Simulation summary

Within DFT-r2SCAN, orthorhombic CsClO₄ in Pnma, no. 62 is found to have a magnetic moment per atom of 0.0 μB per atom.
Ti5Sn3 in P63/mcm was studied in DFT-r2SCAN, where its magnetic moment per atom equals 0.0 μB per atom.
tetragonal ScCs₃F₆ in P4/mnc, no. 128 was studied in r2SCAN+rVV10, where its magnetic moment per atom equals 0.0 μB per atom.
YReFe11 in Imm2 was studied in DFT-r2SCAN, where its magnetic moment per atom equals 2.1 μB per atom.